At the DFT-r2SCAN level, a Mo substitutional on Ta (Mo<sub>Ta</sub>) (site 2 of 7) in ordered Ta<sub>0.9375</sub>Nb<sub>0.0625</sub> in Cmmm, #65 (1 out of 45) shows a ΔE<sub>sub</sub> of -0.4 eV.

According to DFT-HSE06, the neutral Al vacancy (V<sub>Al</sub>) (site 2 of 2) in Lu<sub>3</sub>AlO<sub>6</sub> in R-3, #148 (40-atom simulation cell) has a calculated largest spacing between adjacent energy levels near the Fermi level of 5.458 eV, a total magnetic moment per cell of 3 Bohr magnetons and a highest spin moment of any atom of 0.403 Bohr magnetons.

According to r2SCAN+D3(BJ), Zr<sub>3</sub>SSe<sub>4</sub>Te in P3m1, #156 (remark: doubtful: the average over energy may be far from the value at the Fermi level itself, and can even change the other way) has a N(E) within ~0.4 eV of E<sub>F</sub> of 0.155 states/eV per atom.

According to WC, the (100) MgIn<sub>2</sub>Ga<sub>2</sub> surface in P4/mbm, #127 (10.8 Å thick) (remark: doubtful: it includes the strain energy of another functional's geometry) has a specific surface energy of 0.7 J m⁻².

At the OFR2 level, MgYZn in P-62m (remark: doubtful: it includes the strain energy of another functional's geometry) shows an E<sub>form</sub> of -0.3 eV/atom.

According to DFT-r2SCAN, a Ba substitutional on Rb (Ba<sub>Rb</sub>) in CsRbOsO<sub>4</sub> in I-4, #82 (1 out of 4) (remark: doubtful) has a ΔE<sub>sub</sub> of -1.6 eV.

According to r2SCAN+rVV10, TaNi<sub>4</sub>P<sub>2</sub> in P4<sub>2</sub>/mnm, #136 has a calculated E<sub>g</sub> of 0.0 eV.

At the DFT-PBEsol level, Ir<sub>2</sub>BiO<sub>6</sub> in P-31m, #162 (remark: not the ground state; without LO-TO splitting) shows a highest optical phonon frequency at Γ of 615 cm⁻¹.

According to MS1, the neutral S vacancy (V<sub>S</sub>) (site 1 of 7) in Hf<sub>3</sub>ZrS<sub>7</sub>Se in Pm, #6 (24-atom simulation cell) (remark: doubtful: the moment doesn't fit the electron count, so bands are partly filled on this k-mesh) has a total magnetic moment per cell of 1.689 Bohr magnetons and a highest spin moment of any atom of 0.250 Bohr magnetons.

According to DFT-PBEsol, a Bi substitutional on Ca (Bi<sub>Ca</sub>) in CaMnF<sub>6</sub> in P312, #149 (1 out of 6) has a total magnetic moment per cell of 19 Bohr magnetons and a highest spin moment of any atom of 2.621 Bohr magnetons.

At the DFT-r2SCAN level, the (001) BaZnSn<sub>2</sub> surface in Cmcm, #63 (7.1 Å thick) shows a specific surface energy of 0.6 J m⁻².

At the DFT-PBEsol level, MgInVCl<sub>6</sub> in P312, #149 shows a θ<sub>D</sub> from the mean sound velocity of 203.4 K.

At the DFT-r2SCAN level, the (11-20) NiB<sub>4</sub> surface in R-3m, #166 (10.1 Å thick) shows a specific surface energy of 2.4 J m⁻².

According to SOGGA, a neutral S vacancy (site 1 of 2) in Y8C3NS4 in R-3m (32-atom cell) has a N(E) within ~0.4 eV of E<sub>F</sub> of 0.237 states/eV per atom.

At the OFR2 level, Ag<sub>2</sub>In in Cmcm, #63 shows a N(E) within ~0.2 eV of E<sub>F</sub> of 0.274 states/eV per atom.

According to PET-OMat-S (machine-learned potential), Y<sub>3</sub>PtIn<sub>5</sub> in P-62m, #189 has a single-crystal elastic constant C44 of 54.75 GPa, a polycrystalline Poisson's ratio ν (Hill average) of 0.258, a longitudinal wave speed c<sub>L</sub> in a polycrystal of 3.917 km s⁻¹, a transverse acoustic velocity v<sub>T</sub> in polycrystalline form of 2.237 km s⁻¹ and a θ<sub>D</sub> from the mean sound velocity of 255.0 K.

According to BLYP, the (11-20) CaMgAu<sub>2</sub> surface in R-3m, #166 (7.0 Å thick) has a calculated E<sub>g</sub> of 0.0 eV.

At the DFT-r2SCAN level, a Zn substitutional on Au (Zn<sub>Au</sub>) in CrPd<sub>9</sub>Au<sub>2</sub> in P4/mmm, #123 (1 out of 4) (remark: not the ground state) shows an a-axis lattice constant of 3.917 Å, a unit-cell edge length c of 11.81 Å, an average distance from the dopant site to its 12 nearest neighbors of 2.764 Å and a per-atom volume change ΔV/V<sub>0</sub> of -1.042 %.

According to DFT-r2SCAN, the (001) Y<sub>4</sub>CuIn surface in P2<sub>1</sub>/m, #11 (8.4 Å thick) has a calculated E<sub>g</sub> of 0.0 eV.

At the DFT-PBEsol level, Ti<sub>6</sub>C<sub>2</sub>N in P4<sub>2</sub>/mnm, #136 shows an E<sub>form</sub> of -1.0 eV/atom.

At the SevenNet-l3i5 (machine-learned potential) level, Ta<sub>4</sub>Nb<sub>2</sub>Al<sub>7</sub> in R3m, #160 shows a transverse acoustic velocity v<sub>T</sub> in polycrystalline form of 2.563 km s⁻¹ and a θ<sub>D</sub> from the mean sound velocity of 336.7 K.

According to r2SCAN+rVV10, the (101) IrIn<sub>2</sub> surface in I4/mcm, #140 (8.5 Å thick) has a work function of 4.6 eV.

According to SCAN0, Te substituting for S (site 1 of 4) in SbS2 in C2/m (6.25% Te) (remark: doubtful: the cells may differ in a second way, such as a distortion that only some of them made, so their differences needn't come from the stated change) has a calculated largest spacing between adjacent energy levels near the Fermi level of 2.442 eV and a calculated energy separation between the highest filled and lowest empty states of 2.442 eV.

At the DFT-PBEsol level, a Ga substitutional on Pt (Ga<sub>Pt</sub>) in Ru<sub>3</sub>Pt<sub>2</sub> in I4/mmm, #139 (1 out of 10) shows a ΔE<sub>sub</sub> of -0.5 eV.

At the DFT-PBEsol level, GaSi<sub>3</sub>Sn<sub>4</sub>Bi<sub>4</sub> in Cm, #8 shows a N(E) within ~0.4 eV of E<sub>F</sub> of 0.517 states/eV per atom and a maximum zone-centre vibrational frequency of the computational cell of 210.2 cm⁻¹.

At the DFT-r2SCAN level, the (110) surface of RbKCdO2 in I4mm (11.3 Å film) shows an EA of 2.0 eV.

At the DFT-PBEsol level, neutral Ga on the Ca site (Ga<sub>Ca</sub>) in Ca<sub>2</sub>Cu<sub>3</sub>InGa<sub>4</sub> in P-4m2, #115 (30-atom simulation cell) shows a N(E) within ~0.4 eV of E<sub>F</sub> of 0.420 states/eV per atom.

According to HSE06+D3(BJ), TiMo<sub>3</sub>S<sub>4</sub>Se<sub>4</sub> in P3m1, #156 has a N(E) within ~0.4 eV of E<sub>F</sub> of 0.050 states/eV per atom.

At the MACE-MPA-0 (machine-learned potential) level, Pb<sub>3</sub>STe<sub>2</sub> in C2/m, #12 shows a V/N of 33 Å³ per atom.

At the DFT-PBEsol level, neutral interstitial Nb (Nb<sub>i</sub>) in TaNbMo<sub>2</sub>P<sub>4</sub> in P3m1, #156 (48-atom simulation cell) shows a largest host-atom relaxation distance of 2.238 Å.

At the DFT-r2SCAN level, the (010) ordered Cd<sub>0.5</sub>Hg<sub>0.5</sub>Se surface in Cm, #8 (4.3 Å thick) shows an ionization energy of 5.7 eV.

At the EAM (force field) level, the (001) Fe<sub>2</sub>Co surface in Fmmm, #69 (5.9 Å thick) shows a specific surface energy of 1.5 J m⁻².